Simulation summary

DD-RSH-CAM run on alpha-Sb2Te3, B_i finished: d_min(B–Te), q = +3 = 2.28 angstrom, d_min(B–Te), q = +1 = 2.29 angstrom